Simulation summary

| Compound | Space group | Method | Result |
|---|---|---|---|
| AgAuZn | Imm2 | DFT-r2SCAN | DOS(E_F) (with SOC) 0.25 per eV per atom |
| orthorhombic W4BeB3 | Pmm2, no. 25 | DFT-r2SCAN | DOS(E_F) (with SOC) 0.35 per eV per atom; cohesive energy including spin-orbit coupling 6.95 eV atom⁻¹ |
| Sc3HfPd4 | R-3m | DFT-r2SCAN | DOS(E_F) (with SOC) 0.63 per eV per atom |
| tetragonal Pd2AuO4 | I4_1/a, no. 88 | DFT-r2SCAN | DOS(E_F) (with SOC) 0.18 per eV per atom |
| tetragonal HfTa5Nb4 | P4/mmm, no. 123 | DFT-r2SCAN | DOS(E_F) (with SOC) 1.34 per eV per atom; cohesive energy including spin-orbit coupling 6.87 eV atom⁻¹ |
| tetragonal CuAu4In4 | I-42m, no. 121 | DFT-r2SCAN | DOS(E_F) (with SOC) 0.33 per eV per atom |
| monoclinic Eu2MgTaO6 | P2_1/c, no. 14 | DFT-r2SCAN | DOS(E_F) (with SOC) 1.02 per eV per atom |
| monoclinic Ba2Pd6Bi | C2/m, no. 12 | DFT-r2SCAN | DOS(E_F) (with SOC) 0.53 per eV per atom |
| hexagonal La5Pt3 | P6_3/mcm, no. 193 | DFT-r2SCAN | DOS(E_F) (with SOC) 0.84 per eV per atom; cohesive energy including spin-orbit coupling 5.29 eV atom⁻¹ |
| hexagonal HfTiCAs | P6_3mc, no. 186 | DFT-r2SCAN | DOS(E_F) (with SOC) 0.62 per eV per atom |
| TiNiSi-type LaPtSn | Pnma, no. 62 | DFT-r2SCAN | DOS(E_F) (with SOC) 0.67 per eV per atom |
| monoclinic Pt3CuSi5 | C2/c, no. 15 | DFT-r2SCAN | DOS(E_F) (with SOC) 0.26 per eV per atom; cohesive energy including spin-orbit coupling 5.18 eV atom⁻¹ |
| tetragonal Mg5Pt4Zn4 | I4/m, no. 87 | DFT-r2SCAN | DOS(E_F) (with SOC) 0.26 per eV per atom; cohesive energy including spin-orbit coupling 3.30 eV atom⁻¹ |
| cubic VCoIrZn | F-43m, no. 216 | DFT-r2SCAN | DOS(E_F) (with SOC) 0.41 per eV per atom; cohesive energy including spin-orbit coupling 4.62 eV atom⁻¹ |
| TaP3 | Imm2 | DFT-r2SCAN | DOS(E_F) (with SOC) 0.08 per eV per atom; cohesive energy including spin-orbit coupling 4.92 eV atom⁻¹ |
| triclinic Rb3NI | P-1, no. 2 | r2SCAN+rVV10 | DOS(E_F) (with SOC) 0.37 per eV per atom |
| tetragonal Hf4VIn3 | P4/mmm, no. 123 | DFT-r2SCAN | DOS(E_F) (with SOC) 0.77 per eV per atom |
| orthorhombic NbNi5Pt2 | Pbam, no. 55 | DFT-r2SCAN | DOS(E_F) (with SOC) 0.94 per eV per atom; cohesive energy including spin-orbit coupling 5.19 eV atom⁻¹ |
| orthorhombic BaSrSn2 | Cmcm, no. 63 | DFT-r2SCAN | DOS(E_F) (with SOC) 0.34 per eV per atom |
| hexagonal NiTa4S8 | P6_3/mmc, no. 194 | DFT-r2SCAN | DOS(E_F) (with SOC) 0.28 per eV per atom; cohesive energy including spin-orbit coupling 5.63 eV atom⁻¹ |
| orthorhombic HfFeSn | Cmcm, no. 63 | DFT-r2SCAN | DOS(E_F) (with SOC) 0.55 per eV per atom |
| monoclinic Co4Au2Si7 | C2/m, no. 12 | DFT-r2SCAN | DOS(E_F) (with SOC) 0.45 per eV per atom |
| Mg4SnBiN | Cmcm | DFT-r2SCAN | DOS(E_F) (with SOC) 0.35 per eV per atom |
| Ni14IrCu | Amm2 | DFT-r2SCAN | DOS(E_F) (with SOC) 1.16 per eV per atom; cohesive energy including spin-orbit coupling 4.61 eV atom⁻¹ |
| rhombohedral La2HfFe9 | R-3m, no. 166 | DFT-r2SCAN | DOS(E_F) (with SOC) 0.76 per eV per atom; cohesive energy including spin-orbit coupling 4.47 eV atom⁻¹ |
| orthorhombic Hf2Zn2Al | Cmmm, no. 65 | DFT-r2SCAN | DOS(E_F) (with SOC) 0.46 per eV per atom; cohesive energy including spin-orbit coupling 4.06 eV atom⁻¹ |
| orthorhombic PdAu6Sn | Amm2, no. 38 | DFT-r2SCAN | DOS(E_F) (with SOC) 0.36 per eV per atom |
| cubic SrLaPt4 | F-43m, no. 216 | DFT-r2SCAN | DOS(E_F) (with SOC) 0.80 per eV per atom |
| tetragonal Sr2Ir3ZnGe4 | P-4m2, no. 115 | DFT-r2SCAN | DOS(E_F) (with SOC) 0.56 per eV per atom |
| Ta5Ga2Al | I4/mcm | DFT-r2SCAN | DOS(E_F) (with SOC) 0.52 per eV per atom |
| orthorhombic ScPt | Cmcm, no. 63 | DFT-r2SCAN | DOS(E_F) (with SOC) 0.72 per eV per atom; cohesive energy including spin-orbit coupling 5.83 eV atom⁻¹ |
| hexagonal Zr6Bi2P | P-62m, no. 189 | DFT-r2SCAN | DOS(E_F) (with SOC) 0.70 per eV per atom |